Mg2Cd2Zn2Te5Se (space group C2) by r2SCAN meta-GGA -> V/N 31 Å³ per atom
NbWV4 (space group F-43m) by MACE-MPA-0 (machine-learned potential) -> V/N 15 Å³ per atom
Rb2AuCl (space group Cmcm), +2.4% uniaxial strain along [010] by PET-OMAD-S (machine-learned potential) -> V/N 36 Å³ per atom
VFeSb (space group P63/mmc) by PET-OMat-S (machine-learned potential) -> V/N 15 Å³ per atom
Ca2TeH2 (space group I4/mmm) by r2SCAN-L -> V/N 19 Å³ per atom
HfZr4Au (space group P4/mmm) by DFT (PBEsol) -> V/N 21 Å³ per atom
In4GaP4Sb (space group R3m) by r2SCAN meta-GGA -> V/N 26 Å³ per atom
YCu4Zn2 (space group I4/mmm), +1.5% biaxial strain in the (001) plane by DFT (PBEsol) -> V/N 14 Å³ per atom
PdInBi (space group P63mc) by r2SCAN+rVV10 -> V/N 24 Å³ per atom
TiMoRu3Co3 (space group P-4m2) by HSE06 hybrid DFT -> V/N 12 Å³ per atom
Nb5VAl2 (space group I4/mmm) by HSE06 hybrid DFT -> V/N 17 Å³ per atom
CaLu2S3 (space group P-3m1) by PBEsol+U+D3(BJ)-ATM -> V/N 19 Å³ per atom
KSbS (space group P21/m) by DFT (PBEsol) -> V/N 34 Å³ per atom
PtIn (space group R-3m) by HSE06 hybrid DFT -> V/N 18 Å³ per atom
HgScAu2Si2 (space group P-6m2) by DFT-LDA -> V/N 18 Å³ per atom
ordered Al0.4In0.6N (space group Imm2) by DFT (PBEsol) -> V/N 13 Å³ per atom
Ti6In2O (space group P-3m1) by r2SCAN+D3(BJ) -> V/N 16 Å³ per atom
Ti3Si4C7 (space group R3m), -2% biaxial strain in the (10-10) plane by DFT (PBEsol) -> V/N 11 Å³ per atom
Cd3HgS3Se (space group R3m) by DFT-LDA -> V/N 25 Å³ per atom
Al4NAs3 (space group Pmm2) by DFT (PBEsol) -> V/N 19 Å³ per atom
Li2InGaSe4 (space group I-4), at 1.5 GPa by optB88-vdW -> V/N 24 Å³ per atom
HfNi3 (space group Pm-3m) by r2SCAN meta-GGA -> V/N 13 Å³ per atom
InAu2Sb (space group R-3m) by r2SCAN+SOC -> V/N 23 Å³ per atom
KTlPdClBr3 (space group Pm) by HSE06 hybrid DFT -> V/N 35 Å³ per atom